crystal & system & theory & remark & result \\
\hline
Si(100)-(2×1)-H phase with all dimers doubly occupied as H–Si–Si–H & band of the antisymmetric deformation of CH3 bonded to C (2 modes per cell) at the reacting site after the step Si-H* + Si(nPr)Cl3 → Si-Si(nPr)Cl2* + HCl, in-plane cell area of 1.2 nm² & DFT (PBEsol) & not checked against measurements; the product may have lower forms & infrared intensity (per cell, field normal to the surface) 6.1 km/mol \\
clean Si0.25Ge0.75(001)-2×1 & band of the symmetric Si-Cl stretch of Cl bonded to Si (mixed with the Si-Si stretch of SiH bonded to two Cl and Si; one mode per cell) at the reacting site after the step SiH2Cl2(g) → SiHCl2* + H* (at the two atoms of one dimer (bare Si and bare Si)), 2.5 nm² cell & r²SCAN+rVV10 & not checked against measurements; this method's intensities are noisy on Si and Ge, and weak ones by twofold or more; the product may have lower forms & infrared intensity (per cell, field normal to the surface) 23 km/mol \\
β-Si$_3$N$_4$(0001) covered with NH$_2$ (6.0 nm⁻²) and NH (6.0 nm⁻²) & band of the scissor of NH2 bonded to Si (6 modes per cell) at the reacting site after the step N-H* + MoCl5 → N-MoCl4* + HCl, in-plane cell area of 1.5 nm² & r²SCAN+rVV10 & not checked against measurements; the product may have lower forms & infrared intensity (per cell, field normal to the surface) 130 km/mol \\
alpha-cristobalite SiO$_2$ (101) surface carrying 4.9 × 10¹⁴ single silanols/cm² & band of the rock of CH3 bonded to N (mixed with the antisymmetric deformation of CH3 bonded to N; the highest in wavenumber of 3 such; one mode per cell) at the reacting site after the step O-H* + Mo(NtBu)2(NMe2)2 → O-Mo(NtBu)2(NMe2)* + HNMe2, in-plane cell area of 1.6 nm² & DFT (PBEsol) & not checked against measurements; the product may have lower forms; rough, from few k-points & infrared intensity (per cell, summed over both in-plane directions) 41 km/mol \\